Computed values

Li2VO2F (space group P-3m1), temperature: 300
functional: Boltzmann equation in the hybrid HSE06
mean width of the phonons, as a share of their frequency, at 300 K by the Boltzmann equation in HSE06: 5.10 %
share of the lattice thermal conductivity that is tunnelling between modes at 300 K by the Boltzmann equation in HSE06: 8.59 %

Tl3AsSe3 (space group R3m), temperature: 300
functional: Boltzmann equation in the hybrid HSE06
mean width of the phonons, as a share of their frequency, at 300 K by the Boltzmann equation in HSE06: 23.24 %

Cs2FeO4 (space group Pnma), temperature: 300
functional: Boltzmann equation in the hybrid HSE06
mean width of the phonons, as a share of their frequency, at 300 K by the Boltzmann equation in HSE06: 28.10 %

W2Be2C3 (space group P63/mmc), temperature: 300
functional: Boltzmann equation in the hybrid HSE06
mean width of the phonons, as a share of their frequency, at 300 K by the Boltzmann equation in HSE06: 0.23 %
share of the lattice thermal conductivity that is tunnelling between modes at 300 K by the Boltzmann equation in HSE06: 0.09 %

CuO (space group Pbam), temperature: 300
functional: Boltzmann equation in the hybrid HSE06
mean width of the phonons, as a share of their frequency, at 300 K by the Boltzmann equation in HSE06: 0.94 %
share of the lattice thermal conductivity that is tunnelling between modes at 300 K by the Boltzmann equation in HSE06: 2.21 %

CsCuO (space group Cmcm), temperature: 300
functional: Boltzmann equation in the hybrid HSE06
mean width of the phonons, as a share of their frequency, at 300 K by the Boltzmann equation in HSE06: 9.91 %

CeHfSbO6 (space group P312), temperature: 300
functional: Boltzmann equation in the hybrid HSE06
mean width of the phonons, as a share of their frequency, at 300 K by the Boltzmann equation in HSE06: 1.22 %
share of the lattice thermal conductivity that is tunnelling between modes at 300 K by the Boltzmann equation in HSE06: 2.28 %

CuMg5O6 (space group C2/m)
functional: Boltzmann equation in the hybrid HSE06
mean width of the phonons, as a share of their frequency, at 300 K by the Boltzmann equation in HSE06: 1.44 %

MgFeGe(PO4)3 (space group R3c), temperature: 300
functional: Boltzmann equation in the hybrid HSE06
mean width of the phonons, as a share of their frequency, at 300 K by the Boltzmann equation in HSE06: 2.64 %
share of the lattice thermal conductivity that is tunnelling between modes at 300 K by the Boltzmann equation in HSE06: 20.60 %

Na6AlAs3 (space group P63/m), temperature: 300
functional: Boltzmann equation in the hybrid HSE06
mean width of the phonons, as a share of their frequency, at 300 K by the Boltzmann equation in HSE06: 16.53 %

ZnMnSe2 (space group I-42d), temperature: 300
functional: Boltzmann equation in the hybrid HSE06
mean width of the phonons, as a share of their frequency, at 300 K by the Boltzmann equation in HSE06: 1.10 %
share of the lattice thermal conductivity that is tunnelling between modes at 300 K by the Boltzmann equation in HSE06: 2.07 %

K4Cu3O2(BO3) (space group P21/m), temperature: 300
functional: Boltzmann equation in the hybrid HSE06
mean width of the phonons, as a share of their frequency, at 300 K by the Boltzmann equation in HSE06: 9.19 %

VF2 (space group Pa-3), temperature: 300
functional: Boltzmann equation in the hybrid HSE06
mean width of the phonons, as a share of their frequency, at 300 K by the Boltzmann equation in HSE06: 0.99 %
share of the lattice thermal conductivity that is tunnelling between modes at 300 K by the Boltzmann equation in HSE06: 2.58 %

HfAs2S2 (space group R-3m), temperature: 300
functional: Boltzmann equation in the hybrid HSE06+D3
mean width of the phonons, as a share of their frequency, at 300 K by the Boltzmann equation in HSE06: 2.20 %
share of the lattice thermal conductivity that is tunnelling between modes at 300 K by the Boltzmann equation in HSE06: 0.00 %

NiPtS2Br2 (space group P-3m1), temperature: 300
functional: Boltzmann equation in the hybrid HSE06+D3
mean width of the phonons, as a share of their frequency, at 300 K by the Boltzmann equation in HSE06: 0.64 %
share of the lattice thermal conductivity that is tunnelling between modes at 300 K by the Boltzmann equation in HSE06: 0.44 %

MgFeF4 (space group Cmmm), temperature: 300
functional: Boltzmann equation in the hybrid HSE06
mean width of the phonons, as a share of their frequency, at 300 K by the Boltzmann equation in HSE06: 2.43 %
share of the lattice thermal conductivity that is tunnelling between modes at 300 K by the Boltzmann equation in HSE06: 4.85 %

ZnNi2O4 (space group I41/amd), temperature: 300
functional: Boltzmann equation in the hybrid HSE06
mean width of the phonons, as a share of their frequency, at 300 K by the Boltzmann equation in HSE06: 1.03 %
share of the lattice thermal conductivity that is tunnelling between modes at 300 K by the Boltzmann equation in HSE06: 1.88 %